First-principles data

In2Ga2AlAs5 (R3m) by DFT-PBEsol (remark: without LO-TO splitting) => highest zone-center phonon 360 cm⁻¹
In<sub>4</sub>Te<sub>2</sub>SeS (Pm) by PBE+D3(BJ) (remark: without LO-TO splitting) => highest zone-center phonon 253 cm⁻¹
Fe<sub>2</sub>CoNi (Pmmm) by EAM (force field) (remark: without LO-TO splitting) => highest zone-center phonon 297 cm⁻¹
Mg2PtAg (P4/mmm) by DFT-PBEsol (remark: without LO-TO splitting) => highest zone-center phonon 293 cm⁻¹
CoNiB (Ima2) by SevenNet-l3i5 (machine-learned potential) (remark: without LO-TO splitting) => highest zone-center phonon 531 cm⁻¹
Ga2Al3NP4 (Cm) by SevenNet-0 (machine-learned potential) (remark: without LO-TO splitting) => highest zone-center phonon 522 cm⁻¹
PtNiSn<sub>2</sub> (Pnnm) by SevenNet-l3i5 (machine-learned potential) (remark: without LO-TO splitting) => highest zone-center phonon 224 cm⁻¹
SnGeSi4 (Imm2) by PET-OMat-S (machine-learned potential) (remark: without LO-TO splitting) => highest zone-center phonon 451 cm⁻¹
Pd<sub>6</sub>GeSi<sub>2</sub> (P-62m) by DFT-PBEsol (remark: without LO-TO splitting) => highest zone-center phonon 353 cm⁻¹
ordered Mg<sub>0.6</sub>Zn<sub>0.4</sub>O (C2/m) by rigid-ion Morse (force field) (remark: without LO-TO splitting) => highest zone-center phonon 665 cm⁻¹
Al<sub>2</sub>NP (R3m) by DFT-PBE (remark: without LO-TO splitting) => highest zone-center phonon 632 cm⁻¹
YSc<sub>3</sub>In<sub>2</sub>N<sub>6</sub> (C2/m) by DFT-PBEsol (remark: without LO-TO splitting) => highest zone-center phonon 602 cm⁻¹
ScBSe<sub>3</sub> (I-4m2) by DFT (LDA) (remark: without LO-TO splitting) => highest zone-center phonon 608 cm⁻¹
ordered Ta<sub>0.5</sub>Nb<sub>0.5</sub>C (P-6m2) by DFT-PBEsol (remark: without LO-TO splitting) => highest zone-center phonon 695 cm⁻¹
TaNb<sub>3</sub>AsP<sub>3</sub> (Cm) by DFT-PBE (remark: without LO-TO splitting) => highest zone-center phonon 388 cm⁻¹
ordered Sb<sub>2</sub>Se<sub>0.5</sub>Te<sub>2.5</sub> (Cm) by DFT-PBE (remark: without LO-TO splitting) => highest zone-center phonon 170 cm⁻¹
Ta<sub>2</sub>VSi<sub>6</sub> (C222) by PET-MAD-S 1.6 (machine-learned potential) (remark: without LO-TO splitting) => highest zone-center phonon 424 cm⁻¹
TiVSi2 (Immm) by PET-OMat-S (machine-learned potential) (remark: without LO-TO splitting) => highest zone-center phonon 401 cm⁻¹
Ge<sub>7</sub>C (P3m1) by DFT-PBEsol (remark: without LO-TO splitting) => highest zone-center phonon 614 cm⁻¹
HfZr<sub>2</sub>Ni<sub>3</sub>Al<sub>3</sub> (Amm2) by SevenNet-l3i5 (machine-learned potential) (remark: without LO-TO splitting) => highest zone-center phonon 335 cm⁻¹
In<sub>5</sub>P<sub>2</sub>As<sub>2</sub>Sb (I-4m2) by PET-MAD-S 1.6 (machine-learned potential) (remark: without LO-TO splitting) => highest zone-center phonon 308 cm⁻¹
TaSiC<sub>2</sub> (P3m1) by SevenNet-l3i5 (machine-learned potential) (remark: without LO-TO splitting) => highest zone-center phonon 734 cm⁻¹
Mo5Se7Te3 (Cm) by PET-OMAD-S+D3(BJ) (machine-learned potential) (remark: without LO-TO splitting) => highest zone-center phonon 335 cm⁻¹
ordered CuIn<sub>0.5</sub>Al<sub>1.5</sub> (Fmm2) by PET-OMat-S (machine-learned potential) (remark: without LO-TO splitting) => highest zone-center phonon 273 cm⁻¹
Li<sub>4</sub>BaN<sub>2</sub> (I4<sub>1</sub>/amd) by DFT-PBE (remark: without LO-TO splitting) => highest zone-center phonon 670 cm⁻¹
HgZnSe2 (P63mc) by DFT-PBEsol (remark: without LO-TO splitting) => highest zone-center phonon 227 cm⁻¹
Bi<sub>2</sub>InSbTe<sub>6</sub> (Pm) by MACE-MPA-0+D3(BJ) (machine-learned potential) (remark: without LO-TO splitting) => highest zone-center phonon 162 cm⁻¹
HgSnCO (R3m) by DFT-PBE (remark: without LO-TO splitting) => highest zone-center phonon 566 cm⁻¹
ordered InSe<sub>0.75</sub>S<sub>0.25</sub> (Cm) by MACE-MPA-0+D3(BJ) (machine-learned potential) (remark: without LO-TO splitting) => highest zone-center phonon 268 cm⁻¹
HfZr<sub>2</sub>N<sub>3</sub> (P-3m1) by PET-OMAD-S (machine-learned potential) (remark: without LO-TO splitting) => highest zone-center phonon 551 cm⁻¹
Co<sub>2</sub>Ni<sub>3</sub> (Immm) by PET-OMat-S (machine-learned potential) (remark: without LO-TO splitting) => highest zone-center phonon 264 cm⁻¹
PbCdTe<sub>2</sub> (R-3m) by DFT (LDA) (remark: without LO-TO splitting) => highest zone-center phonon 116 cm⁻¹